r2SCAN predicts that Sc$_2$AuGa$_2$ [P4/mbm] has an elastic constant C$_{11}$ of 185 GPa, an elastic constant C$_{12}$ of 74.0 GPa, an elastic constant C$_{13}$ of 65.3 GPa, an elastic constant C$_{33}$ of 151 GPa, an elastic constant C$_{44}$ of 72.3 GPa and an elastic constant C$_{66}$ of 75.7 GPa. r2SCAN gives γ-Zn$_3$(PO$_4$)$_2$ an elastic constant C$_{11}$ of 196 GPa, an elastic constant C$_{12}$ of 85.8 GPa, an elastic constant C$_{13}$ of 64.5 GPa, an elastic constant C$_{22}$ of 109 GPa, an elastic constant C$_{23}$ of 54.4 GPa and an elastic constant C$_{33}$ of 97.0 GPa. r2SCAN gives Ca2SiF8 [C2/m] an elastic constant C$_{11}$ of 173 GPa, an elastic constant C$_{12}$ of 18.2 GPa, an elastic constant C$_{13}$ of 65.8 GPa, an elastic constant C$_{22}$ of 145 GPa, an elastic constant C$_{23}$ of 30.1 GPa and an elastic constant C$_{33}$ of 163 GPa. r2SCAN+rVV10 predicts that Ba4Zr3S10 [I4/mmm] has an elastic constant C$_{11}$ of 146 GPa, an elastic constant C$_{12}$ of 31.5 GPa, an elastic constant C$_{13}$ of 35.8 GPa, an elastic constant C$_{33}$ of 131 GPa, an elastic constant C$_{44}$ of 26.3 GPa and an elastic constant C$_{66}$ of 31.6 GPa.